[r2SCAN+D3(BJ)] Mo₂ReS₄Se₂ (space group P3m1) (remark: doubtful: it includes the strain energy of another functional's geometry): enthalpy of formation = -0.73 eV per atom
[BEEF-vdW] CsCuSe (space group P6₃/mmc): enthalpy of formation = -0.69 eV per atom
[HSE] Ca5Au4Ga (space group P4/mmm) (remark: doubtful: it includes the strain energy of another functional's geometry): enthalpy of formation = -0.65 eV per atom
[PET-OMat-S (machine-learned potential)] Ti₂RuC (space group P6₃/mmc): enthalpy of formation = -0.59 eV per atom
[TM] Bi₅SnS₅ (space group C2/m) (remark: doubtful: it includes the strain energy of another functional's geometry): enthalpy of formation = -0.20 eV per atom
[PET-MAD-S 1.6 (machine-learned potential)] MoTiCSi (space group R3m): enthalpy of formation = -0.52 eV per atom
[DFT-LDA] Ta₄P₅ (space group I4/m) (remark: doubtful: it includes the strain energy of another functional's geometry): enthalpy of formation = -0.58 eV per atom
[r²SCAN] MnFeCo₄Ga₂ (space group R3m), R3m atomic arrangement with 75% mixed pairs: enthalpy of formation = -0.24 eV per atom
[DFT-LDA] NiLi₈ (space group I4/mmm) (remark: doubtful: it includes the strain energy of another functional's geometry): enthalpy of formation = 0.07 eV per atom
[r²SCAN] ZrWGe (space group P4/nmm): enthalpy of formation = -0.48 eV per atom
[MACE-MPA-0 (machine-learned potential)] Pb₆SiS₈ (space group F4̄3m): enthalpy of formation = -0.47 eV per atom
[PET-OMAD-S (machine-learned potential)] CsTlNaYCl₆ (space group F4̄3m): enthalpy of formation = -1.93 eV per atom
[r²SCAN] ordered NbCoSi₀.₂₅Ge₀.₇₅ (space group P4̄3m) (remark: doubtful: it includes the strain energy of another functional's geometry): enthalpy of formation = -0.53 eV per atom
[RPA@r2SCAN] La₂V₂C₃ (space group C2/m): enthalpy of formation = -0.34 eV per atom
[GGA-PBEsol] BaOsPtO6 (space group P-31c): enthalpy of formation = -1.37 eV per atom
[PET-OMat-S (machine-learned potential)] Ca₂CuGe₂ (space group C2/m): enthalpy of formation = -0.55 eV per atom